Calculated properties

Cs2PdI2Br4 (space group I4/mmm); HSE06+SOC; undoped thermopower S at 600 K with relaxation time inversely proportional to the DOS: -838 μV K⁻¹; undoped thermopower S at 900 K with relaxation time inversely proportional to the DOS: -604 μV K⁻¹
GeP₃ (space group No. 166); HSE06+SOC; undoped thermopower S at 300 K with relaxation time inversely proportional to the DOS: 5 μV K⁻¹; undoped thermopower S at 600 K with relaxation time inversely proportional to the DOS: 9 μV K⁻¹; undoped thermopower S at 900 K with relaxation time inversely proportional to the DOS: 12 μV K⁻¹
YInS2 (space group R3m); HSE06+SOC; undoped thermopower S at 900 K with relaxation time inversely proportional to the DOS: 803 μV K⁻¹
AgCuTe₃Ti (space group No. 12); r²SCAN+SOC (remark: The undoped crystal's own electrons and holes change the coefficient by 10 μV/K or more up to 10¹⁹ per cm³ at 300 K, up to 10²⁰ at 600 K and up to 10²⁰ at 900 K, and the second set's often at heavier doping and lower temperature too. Those values hang on the gap, and on giving electrons and holes the same relaxation time. r2SCAN usually makes a gap too narrow. HSE06 gives these bands a gap of 0.46 eV); undoped thermopower S at 300 K with relaxation time inversely proportional to the DOS: 134 μV K⁻¹; undoped thermopower S at 600 K with relaxation time inversely proportional to the DOS: 57 μV K⁻¹; undoped thermopower S at 900 K with relaxation time inversely proportional to the DOS: 33 μV K⁻¹
BaCaTe₃Zn (space group No. 63); HSE06+SOC; undoped thermopower S at 900 K with relaxation time inversely proportional to the DOS: -676 μV K⁻¹
RhSSn (space group No. 14); HSE06+SOC; undoped thermopower S at 300 K with relaxation time inversely proportional to the DOS: 876 μV K⁻¹; undoped thermopower S at 600 K with relaxation time inversely proportional to the DOS: 455 μV K⁻¹; undoped thermopower S at 900 K with relaxation time inversely proportional to the DOS: 312 μV K⁻¹
Bi₂O₆Sr (space group No. 193); r²SCAN+SOC; undoped thermopower S at 900 K with relaxation time inversely proportional to the DOS: -927 μV K⁻¹
stannite-type Cu₂SiTe₄Zn; HSE06+SOC; undoped thermopower S at 600 K with relaxation time inversely proportional to the DOS: -380 μV K⁻¹; undoped thermopower S at 900 K with relaxation time inversely proportional to the DOS: -270 μV K⁻¹
BaCu₂SiTe₄ (space group No. 23); HSE06+SOC; undoped thermopower S at 300 K with relaxation time inversely proportional to the DOS: -446 μV K⁻¹; undoped thermopower S at 600 K with relaxation time inversely proportional to the DOS: -250 μV K⁻¹; undoped thermopower S at 900 K with relaxation time inversely proportional to the DOS: -188 μV K⁻¹
As₂InK₂Na (space group No. 72); HSE06+SOC; undoped thermopower S at 900 K with relaxation time inversely proportional to the DOS: -734 μV K⁻¹
As₂Se₃ (space group No. 2); r²SCAN+SOC; undoped thermopower S at 900 K with relaxation time inversely proportional to the DOS: -100 μV K⁻¹
Sc3GaC (space group Pm-3m); HSE06+SOC; undoped thermopower S at 300 K with relaxation time inversely proportional to the DOS: 24 μV K⁻¹; undoped thermopower S at 600 K with relaxation time inversely proportional to the DOS: 25 μV K⁻¹; undoped thermopower S at 900 K with relaxation time inversely proportional to the DOS: 17 μV K⁻¹
InTiF5 (space group Immm); r²SCAN+U+SOC; undoped thermopower S at 900 K with relaxation time inversely proportional to the DOS: 880 μV K⁻¹
CdNaSb (space group No. 62); HSE06+SOC; undoped thermopower S at 300 K with relaxation time inversely proportional to the DOS: -431 μV K⁻¹; undoped thermopower S at 600 K with relaxation time inversely proportional to the DOS: -309 μV K⁻¹; undoped thermopower S at 900 K with relaxation time inversely proportional to the DOS: -219 μV K⁻¹
Bi2MgTe4 (space group R-3m); HSE06+SOC; undoped thermopower S at 300 K with relaxation time inversely proportional to the DOS: -409 μV K⁻¹; undoped thermopower S at 600 K with relaxation time inversely proportional to the DOS: -230 μV K⁻¹; undoped thermopower S at 900 K with relaxation time inversely proportional to the DOS: -166 μV K⁻¹
Ge₃Si₁₃ (space group No. 1); r²SCAN+SOC (remark: The undoped crystal's own electrons and holes change the coefficient by 10 μV/K or more up to 10¹⁹ per cm³ at 900 K, and the second set's often at heavier doping and lower temperature too. Those values hang on the gap, and on giving electrons and holes the same relaxation time. r2SCAN usually makes a gap too narrow. HSE06 gives these bands a gap of 1.06 eV); undoped thermopower S at 600 K with relaxation time inversely proportional to the DOS: 82 μV K⁻¹; undoped thermopower S at 900 K with relaxation time inversely proportional to the DOS: 68 μV K⁻¹
KMgSb (space group No. 129); r²SCAN+SOC; undoped thermopower S at 900 K with relaxation time inversely proportional to the DOS: -751 μV K⁻¹
GeSb2Te4 (space group Pbam); HSE06+SOC; undoped thermopower S at 300 K with relaxation time inversely proportional to the DOS: -506 μV K⁻¹; undoped thermopower S at 600 K with relaxation time inversely proportional to the DOS: -246 μV K⁻¹; undoped thermopower S at 900 K with relaxation time inversely proportional to the DOS: -159 μV K⁻¹
Cu₂HgS₄Si (space group No. 31); r²SCAN+SOC (remark: The undoped crystal's own electrons and holes change the coefficient by 10 μV/K or more up to 10¹⁸ per cm³ at 600 K and up to 10¹⁹ at 900 K, and the second set's often at heavier doping and lower temperature too. Those values, of which some even have their sign reversed, hang on the gap, and on giving electrons and holes the same relaxation time. r2SCAN usually makes a gap too narrow. HSE06 gives these bands a gap of 1.64 eV); undoped thermopower S at 600 K with relaxation time inversely proportional to the DOS: -608 μV K⁻¹; undoped thermopower S at 900 K with relaxation time inversely proportional to the DOS: -398 μV K⁻¹
O₃SnTa (space group No. 5); HSE06+SOC; undoped thermopower S at 300 K with relaxation time inversely proportional to the DOS: -36 μV K⁻¹; undoped thermopower S at 600 K with relaxation time inversely proportional to the DOS: -91 μV K⁻¹; undoped thermopower S at 900 K with relaxation time inversely proportional to the DOS: -108 μV K⁻¹
LaTiAsO2 (space group Cmcm); HSE06+SOC; undoped thermopower S at 300 K with relaxation time inversely proportional to the DOS: -23 μV K⁻¹; undoped thermopower S at 600 K with relaxation time inversely proportional to the DOS: 27 μV K⁻¹; undoped thermopower S at 900 K with relaxation time inversely proportional to the DOS: 49 μV K⁻¹
GeSn₄Te₅ (space group No. 79); r²SCAN+SOC (remark: The undoped crystal's own electrons and holes change the coefficient by 10 μV/K or more up to 10¹⁹ per cm³ at 600 K and up to 10²⁰ at 900 K, and the second set's often at heavier doping and lower temperature too. Those values hang on the gap, and on giving electrons and holes the same relaxation time. r2SCAN usually makes a gap too narrow. HSE06 gives these bands a gap of 0.35 eV); undoped thermopower S at 300 K with relaxation time inversely proportional to the DOS: 177 μV K⁻¹; undoped thermopower S at 600 K with relaxation time inversely proportional to the DOS: 85 μV K⁻¹; undoped thermopower S at 900 K with relaxation time inversely proportional to the DOS: 66 μV K⁻¹
Cu₂GeHgSSe₃ (space group No. 8); r²SCAN+SOC (remark: The undoped crystal's own electrons and holes change the coefficient by 10 μV/K or more up to 10¹⁹ per cm³ at 300 K, up to 10²⁰ at 600 K and up to 10²⁰ at 900 K, and the second set's often at heavier doping and lower temperature too. Those values, of which some even have their sign reversed, hang on the gap, and on giving electrons and holes the same relaxation time. r2SCAN usually makes a gap too narrow. HSE06 gives these bands a gap of 0.58 eV); undoped thermopower S at 300 K with relaxation time inversely proportional to the DOS: -79 μV K⁻¹; undoped thermopower S at 600 K with relaxation time inversely proportional to the DOS: -49 μV K⁻¹; undoped thermopower S at 900 K with relaxation time inversely proportional to the DOS: -34 μV K⁻¹
Bi₂O₆TiZn (space group No. 8); r²SCAN+SOC; undoped thermopower S at 900 K with relaxation time inversely proportional to the DOS: -649 μV K⁻¹
B₄Ir₄La (space group No. 86); r²SCAN+SOC (remark: The undoped crystal's own electrons and holes change the coefficient by 10 μV/K or more up to 10²¹ per cm³ at 300 K, up to 10²¹ at 600 K and up to 10²¹ at 900 K, and the second set's often at heavier doping and lower temperature too. Those values, of which some even have their sign reversed, hang on the overlap, and on giving electrons and holes the same relaxation time. r2SCAN can close a real gap. HSE06 gives these bands no gap); undoped thermopower S at 300 K with relaxation time inversely proportional to the DOS: 7 μV K⁻¹; undoped thermopower S at 600 K with relaxation time inversely proportional to the DOS: 11 μV K⁻¹; undoped thermopower S at 900 K with relaxation time inversely proportional to the DOS: 6 μV K⁻¹
CdHgS₂ (space group No. 156); r²SCAN+SOC (remark: The undoped crystal's own electrons and holes change the coefficient by 10 μV/K or more up to 10¹⁸ per cm³ at 600 K and up to 10¹⁹ at 900 K, and the second set's often at heavier doping and lower temperature too. Those values, of which some even have their sign reversed, hang on the gap, and on giving electrons and holes the same relaxation time. r2SCAN usually makes a gap too narrow. HSE06 gives these bands a gap of 1.17 eV); undoped thermopower S at 600 K with relaxation time inversely proportional to the DOS: -443 μV K⁻¹; undoped thermopower S at 900 K with relaxation time inversely proportional to the DOS: -283 μV K⁻¹
MoTe₂ (space group No. 187); HSE06+SOC; undoped thermopower S at 600 K with relaxation time inversely proportional to the DOS: 102 μV K⁻¹; undoped thermopower S at 900 K with relaxation time inversely proportional to the DOS: 45 μV K⁻¹
Hg3Te2S (space group Cmc21); r²SCAN+SOC (remark: The undoped crystal's own electrons and holes change the coefficient by 10 μV/K or more up to 10¹⁹ per cm³ at 300 K, up to 10²⁰ at 600 K and up to 10²⁰ at 900 K, and the second set's often at heavier doping and lower temperature too. Those values, of which some even have their sign reversed, hang on the gap, and on giving electrons and holes the same relaxation time. r2SCAN usually makes a gap too narrow); undoped thermopower S at 300 K with relaxation time inversely proportional to the DOS: -98 μV K⁻¹; undoped thermopower S at 600 K with relaxation time inversely proportional to the DOS: -77 μV K⁻¹; undoped thermopower S at 900 K with relaxation time inversely proportional to the DOS: -67 μV K⁻¹
Bi₂SeTe₂ (space group No. 11); HSE06+SOC; undoped thermopower S at 300 K with relaxation time inversely proportional to the DOS: -294 μV K⁻¹; undoped thermopower S at 600 K with relaxation time inversely proportional to the DOS: -163 μV K⁻¹; undoped thermopower S at 900 K with relaxation time inversely proportional to the DOS: -131 μV K⁻¹
Ba₂S₆TiZr (space group No. 166); HSE06+SOC; undoped thermopower S at 600 K with relaxation time inversely proportional to the DOS: -508 μV K⁻¹; undoped thermopower S at 900 K with relaxation time inversely proportional to the DOS: -357 μV K⁻¹
cubic perovskite Cl₃PbRb (space group No. 221); r²SCAN+SOC; undoped thermopower S at 600 K with relaxation time inversely proportional to the DOS: 172 μV K⁻¹; undoped thermopower S at 900 K with relaxation time inversely proportional to the DOS: 126 μV K⁻¹
wurtzite-derived beta-CuGaO₂; r²SCAN+SOC (remark: The undoped crystal's own electrons and holes change the coefficient by 10 μV/K or more up to 10²⁰ per cm³ at 600 K and up to 10²¹ at 900 K, and the second set's often at heavier doping and lower temperature too. Those values, of which some even have their sign reversed, hang on the gap, and on giving electrons and holes the same relaxation time. r2SCAN usually makes a gap too narrow. HSE06 gives these bands a gap of 1.53 eV; The holes are so heavy that they may hop rather than move in bands, which the calculation assumes); undoped thermopower S at 300 K with relaxation time inversely proportional to the DOS: -832 μV K⁻¹; undoped thermopower S at 600 K with relaxation time inversely proportional to the DOS: -407 μV K⁻¹; undoped thermopower S at 900 K with relaxation time inversely proportional to the DOS: -274 μV K⁻¹